According to HSE06 + spin-orbit coupling, hole-type charge carriers in MgAlON (Pca2₁) has an absolute Seebeck coefficient S(T = 900 K) at doping level N = 1e+18 cm⁻³ of 733 uV/K, an absolute Seebeck coefficient S(T = 900 K) at doping level N = 1e+19 cm⁻³ of 535 uV/K, an absolute Seebeck coefficient S(T = 900 K) at doping level N = 1e+20 cm⁻³ of 337 uV/K and an absolute Seebeck coefficient S(T = 900 K) at doping level N = 1e+21 cm⁻³ of 147 uV/K.

At the HSE06 + spin-orbit coupling level, n-type carriers in L12 scandium trialuminide shows an absolute Seebeck coefficient S(T = 900 K) at doping level N = 1e+18 cm⁻³ of 2 uV/K, an absolute Seebeck coefficient S(T = 900 K) at doping level N = 1e+19 cm⁻³ of 2 uV/K, an absolute Seebeck coefficient S(T = 900 K) at doping level N = 1e+20 cm⁻³ of 2 uV/K and an absolute Seebeck coefficient S(T = 900 K) at doping level N = 1e+21 cm⁻³ of 3 uV/K.

At the r2SCAN + spin-orbit coupling level, hole-type charge carriers in vacancy-ordered double perovskite cesium hexachlorostannate shows an absolute Seebeck coefficient S(T = 900 K) at doping level N = 1e+18 cm⁻³ of 833 uV/K, an absolute Seebeck coefficient S(T = 900 K) at doping level N = 1e+19 cm⁻³ of 634 uV/K, an absolute Seebeck coefficient S(T = 900 K) at doping level N = 1e+20 cm⁻³ of 436 uV/K and an absolute Seebeck coefficient S(T = 900 K) at doping level N = 1e+21 cm⁻³ of 239 uV/K.

At the r2SCAN + spin-orbit coupling level, hole-type charge carriers in IrSbP (P2₁/c) (remark: The undoped crystal's own electrons and holes change the coefficient by 10 μV/K or more up to 10¹⁸ per cm³ at 900 K, and the second set's often at heavier doping and lower temperature too. Those values hang on the gap, and on giving electrons and holes the same relaxation time. r2SCAN usually makes a gap too narrow. HSE06 gives these bands a gap of 1.39 eV) shows an absolute Seebeck coefficient S(T = 900 K) at doping level N = 1e+18 cm⁻³ of 580 uV/K, an absolute Seebeck coefficient S(T = 900 K) at doping level N = 1e+19 cm⁻³ of 504 uV/K, an absolute Seebeck coefficient S(T = 900 K) at doping level N = 1e+20 cm⁻³ of 312 uV/K and an absolute Seebeck coefficient S(T = 900 K) at doping level N = 1e+21 cm⁻³ of 139 uV/K.

According to HSE06 + spin-orbit coupling, hole-type charge carriers in thallium bismuth telluride (TlBiTe₂) (R3̄m) has an absolute Seebeck coefficient S(T = 900 K) at doping level N = 1e+18 cm⁻³ of 1 uV/K, an absolute Seebeck coefficient S(T = 900 K) at doping level N = 1e+19 cm⁻³ of 40 uV/K, an absolute Seebeck coefficient S(T = 900 K) at doping level N = 1e+20 cm⁻³ of 172 uV/K and an absolute Seebeck coefficient S(T = 900 K) at doping level N = 1e+21 cm⁻³ of 104 uV/K.

At the r2SCAN + spin-orbit coupling level, n-type carriers in CsSnPS₄ (Pnma) shows an absolute Seebeck coefficient S(T = 900 K) at doping level N = 1e+18 cm⁻³ of -710 uV/K, an absolute Seebeck coefficient S(T = 900 K) at doping level N = 1e+19 cm⁻³ of -512 uV/K, an absolute Seebeck coefficient S(T = 900 K) at doping level N = 1e+20 cm⁻³ of -314 uV/K and an absolute Seebeck coefficient S(T = 900 K) at doping level N = 1e+21 cm⁻³ of -120 uV/K.

According to r2SCAN + spin-orbit coupling, hole-type charge carriers in cubic zirconium tungstate (P2₁3) (remark: The holes are so heavy that they may hop rather than move in bands, which the calculation assumes) has an absolute Seebeck coefficient S(T = 900 K) at doping level N = 1e+18 cm⁻³ of 817 uV/K, an absolute Seebeck coefficient S(T = 900 K) at doping level N = 1e+19 cm⁻³ of 618 uV/K, an absolute Seebeck coefficient S(T = 900 K) at doping level N = 1e+20 cm⁻³ of 420 uV/K and an absolute Seebeck coefficient S(T = 900 K) at doping level N = 1e+21 cm⁻³ of 218 uV/K.

According to HSE06 + spin-orbit coupling, holes in TeSe2 (P21) has an absolute Seebeck coefficient S(T = 900 K) at doping level N = 1e+18 cm⁻³ of 636 uV/K, an absolute Seebeck coefficient S(T = 900 K) at doping level N = 1e+19 cm⁻³ of 441 uV/K, an absolute Seebeck coefficient S(T = 900 K) at doping level N = 1e+20 cm⁻³ of 250 uV/K and an absolute Seebeck coefficient S(T = 900 K) at doping level N = 1e+21 cm⁻³ of 87 uV/K.